DFT results

According to r2SCAN+rVV10, the (010) Tl$_4$Ta$_2$S$_{11}$ surface (P-1) (S termination above Tl (out of TlS), S, S, S (out of TlS), Ta and S) has a calculated surface gap of 1.59 eV.
At the r2SCAN level, the (121) lanthanum aluminate surface (Imma) (2 O termination above O) shows a calculated surface gap of 3.97 eV.
At the r2SCAN level, the (010) surface of K2U3O8(IO3)4 (P-1) (ending in O over O and K) shows a calculated surface gap of 2.18 eV.
According to r2SCAN, the (110) In$_2$Ti$_2$O$_7$ surface (C2/m) (O termination above O and In) has a calculated surface gap of 3.42 eV.
According to r2SCAN+rVV10, the (211) CsCl-type barium sulfide surface (BaS termination above BaS) has a calculated surface gap of 1.87 eV.
At the r2SCAN level, the (010) Sr$_2$Si$_5$N$_8$ surface (Pmn2$_1$) (Si termination above 2 N) shows a calculated surface gap of 1.47 eV.
According to r2SCAN+rVV10, the (001) Zn$_4$(P$_2$S$_6$)$_3$ surface (C2/m) (3 S termination above 2 S) has a calculated surface gap of 1.97 eV.
According to r2SCAN, the (111) tin disulfide surface (Fd-3m) (half a layer of Sn termination above 4 S) has a calculated surface gap of 1.16 eV.
At the r2SCAN level, the (110) KNaGeO$_3$ surface (Pna2$_1$) (Na termination above KO) shows a calculated surface gap of 2.88 eV.
According to r2SCAN, the (11-1) surface of wolframite InTaO4 (P2/c) (ending in O over O and O) has a calculated surface gap of 3.64 eV.
At the r2SCAN level, the (112) surface of RbReO4 (I41/a) (ending in O over O and O) shows a calculated surface gap of 4.57 eV.
At the r2SCAN level, the (10-10) surface plane of Tb$_3$WO$_6$(BO$_3$) (P6$_3$) (O termination above O and O) (remark: 4f levels left out) shows a calculated surface gap of 2.64 eV.
According to r2SCAN, the (01-12) alpha-gallium fluoride surface (half a layer of F termination above F and Ga) has a calculated surface gap of 4.26 eV.
At the r2SCAN level, the (01-12) surface of ZnIrF6 (R-3) (ending in F over 2 F) shows a calculated surface gap of 0.37 eV.
At the r2SCAN level, the (011) Ca$_2$P$_2$Se$_6$ surface (P2$_1$/c) (CaSe termination above Se) shows a calculated surface gap of 2.61 eV.
According to r2SCAN, the (10-1) surface of Sr2GdSbO6 (P21/c) (ending in O over O and O) has a calculated surface gap of 2.89 eV.